Simulation summary

Formula; Space group; Method; Calculated direct gap Eg^dir [eV]; Calculated band gap with SOC [eV]
ordered Cd0.5Zn0.5O; P3m1; DFT-HSE06; 1.54; 1.25